Task: estimate the transition-state theory on rev-vdW-DF2//r2SCAN+rVV10 result for the reaction O-H* + MoCl5 → O-MoCl4* + HCl at a full inhibitor layer of aniline (bound by aniline + OH* → C6H6N* + H2O; 4.5 per nm²), less one molecule per cell, on a-Al2O3 with a surface OH coverage of 7.2 per nm² (1.11 nm² supercell, gas pressure 10 Pa) (remark: not checked against measurements; a surface atom is drawn up, over an unknown barrier; an unconfirmed saddle; one patch of a glass that a learned potential made; the slab has a lower form; with estimated vibrations).
Answer: log10(net TOF / s⁻¹) at 250 °C, without competing reactions -16.0, log10(net TOF / s⁻¹) at 400 °C, without competing reactions -13.0 and log10(net TOF / s⁻¹) at 550 °C, without competing reactions -11.1